Computed values

Crystal & Space group & System & Method & Result \\
\hline
Fe4Co3Ni & P4/mmm & (421) surface & r2SCAN & work function φ 4.20 eV \\
YRu3Te3O18 & R32 & - & r2SCAN & density 5.21 g/cc; formation energy with respect to competing phases 78 meV/atom; atomization energy per atom 4.47 eV/atom \\